Simulation summary

Formula & Method & Remark & Result \\
\hline
cubic BAs (110) grown on rhombohedral ZnSnF$_{6}$ (01$\bar{1}$2) & r2SCAN+rVV10 & - & work of separation 0.604 J/m²; shortest distance across 1.49 Å; interface dipole -1.21 eV \\
ML WSSe (S side down) supported on Sb (0001) & r2SCAN+rVV10 with HSE06 band edges & this method failed a lab check: a barrier's change between two contacts, against spectra & electron barrier 0.224 eV; hole barrier 1.71 eV \\